DFT results

Ta3Cr (space group Pm-3n)
functional: r2SCAN meta-GGA
bulk modulus: 190 GPa

Ba2CuTe3 (space group Cmcm, no. 63)
functional: r2SCAN meta-GGA
calculated band gap: 0.00 eV

CaNiIn2O5 (space group Pbam, no. 55)
functional: r2SCAN+U
density: 6.29 g/cm³
energy above competing phases: 65 meV/atom

Fe3Al2Si4 (space group Cmcm)
functional: r2SCAN meta-GGA
shear modulus: 125 GPa
Young's modulus: 308 GPa